Calculated properties

Calculations on a Ga atom (bonded to 4 O; 3.91 Å from the defect) at an O vacancy (charge +2; the missing O was bonded to 1 Ga and 2 Zn; nearest metals Zn at 2.1 Å, Zn at 3.1 Å, Zn at 3.3 Å, Zn at 3.4 Å and In at 3.4 Å) in InGaZnO4 in a low-density amorphous state at 5.24 g/cm³ with r²SCAN (remark: not checked against measurements; a learned potential made the glass; includes a lasting rearrangement of the glass; without the cell's charged background, about 0.2 eV higher per unit of positive charge; with the core hole its sign may differ) yield an initial-state chemical shift of the Ga 1s binding energy from its mean in the defect-free film of -0.13 eV and an initial-state Ga 1s core-level binding energy shift relative to the same atom in the defect-free structure of 0.04 eV.